{"formula": "Cu(111) (clean) vs. a-Ta₂O₅ (4.7 OH nm⁻²)", "case": "initial uptake of (cyclopentadienyl)trimethoxohafnium with no inhibitor, precursor pressure of 10 Pa", "xc": "transition-state theory on optB88-vdW//r²SCAN+rVV10 (no better than guessing on published processes)", "remark": "r2SCAN+rVV10 missed its lab check on sticking probabilities; first steps on ideal surfaces, not a film's selectivity; one patch of a glass that a learned potential made; the limits are for a further step that takes 1 s or no time; the slab has a lower form; this approach missed its lab check on selectivity", "lower bound on log10(r_uptake on Cu(111) / r_uptake on Ta₂O₅) at 150 °C": -6.0, "lower bound on log10(r_uptake on Cu(111) / r_uptake on Ta₂O₅) at 250 °C": -8.6, "lower bound on log10(r_uptake on Cu(111) / r_uptake on Ta₂O₅) at 350 °C": -10.5, "upper end of the range of log10(rate on Cu(111) / rate on Ta₂O₅) for uptake at 150 °C": -4.4, "upper end of the range of log10(rate on Cu(111) / rate on Ta₂O₅) for uptake at 250 °C": -5.1, "upper end of the range of log10(rate on Cu(111) / rate on Ta₂O₅) for uptake at 350 °C": -5.5}